Simulation summary

Ga3AlAs4 [Cm] (Cm ordered phase, 46% dissimilar pairs) was studied in GGA-PBEsol, where its energy relative to the Pm ordering equals 0.174 meV/atom.

Within HSEsol, In2GaAlSb4 [Fmm2] (remark: doubtful: it includes the strain energy of another functional's geometry) is found to have an energy relative to the Pm ordering of -0.748 meV/atom.